Simulation summary

At the PBEsol level, lutetium fluoride (LuF3) in #164 (under an applied pressure of 12 GPa) (remark: doubtful) shows an average volume per atom of 11.9 Å^3/atom. At the WC level, AlTaO4 in Cmmm (+3.6% shear strain between [100] and [001]) shows a wavenumber of the lowest-lying optical phonon at the Brillouin zone centre (negative if imaginary) of 98.17 cm⁻¹. According to PBE, tetragonal perovskite SRO in #140 has a density of states N(E) averaged over approximately E_F ± 0.2 eV of 0.437 states/eV per atom, a spin polarisation near the Fermi level of -36.00 % and a total-energy difference E − E_Cmcm of -34.07 meV per atom. At the PBEsol level, iron nickel boride (FeNiB2) in #119 (under biaxial strain of -3% in the (110) plane) shows an average volume per atom of 7.5 Å^3/atom. At the r2SCAN level, ScTaFe2 intermetallic in #225 shows a calculated band-gap energy of 0.00 eV. At the PBEsol level, magnesium gallium vanadium phosphide (Mg2GaVP4) in #82 (under biaxial strain of +2% in the (100) plane) shows a ΔE vs. the undeformed cell of 3.168 meV per atom and an average in-plane stress (tensile positive) of 1.201 GPa. According to PBE+D3(BJ), SeTeZr in #156 (under an applied pressure of 2 GPa) has an average volume per atom of 24.9 Å^3/atom. According to PBEsol, aluminum tantalum nitride (Al3Ta3N8) in #6 (under biaxial strain of +0.75% in the (001) plane) has an average volume per atom of 13.4 Å^3/atom. According to EAM (force field), Zr4CoAg in I422 has a G_VRH of 14.56 GPa, a Hill-averaged Young's modulus of 41.92 GPa, a stiffness matrix element C11 of 124.7 GPa, a stiffness matrix element C12 of 124.1 GPa, a stiffness matrix element C13 of 95.01 GPa and a stiffness matrix element C33 of 157.2 GPa. According to rigid-ion Morse (force field), A-type scandium oxide (+2.4% axial strain in the [11-20] direction) (remark: doubtful: it relaxed to a cell whose proportions differ from the given one's by over 8%) has a ΔE vs. the undeformed cell of -14.87 meV per atom and a tension-positive uniaxial stress of -8.714 GPa. According to LDA, HfZrO4 in Pmmn (remark: doubtful) has a harmonic mean of the directional hole effective masses of 1.152 m_e. At the PBEsol level, scandium indium nitride (Sc5InN6) in #12 (under biaxial strain of +2% in the (001) plane) shows a harmonic mean of the directional hole effective masses of 0.538 m_e, a ΔE vs. the undeformed cell of 11.09 meV per atom and an average in-plane stress (tensile positive) of 7.500 GPa.